We ran HSE06 on the Ga vacancy plus 2 H near the interface of Al2SiO5 on GaN(0001) (3.5 Å into the GaN from interface 1, the Ga face, (0001), of GaN against Al2SiO5) (remark: one site in one model; this method missed its lab check) and found that its isotropic HFCC (14N) of the atom with the largest spin population, charge state +3 is 19.7 MHz.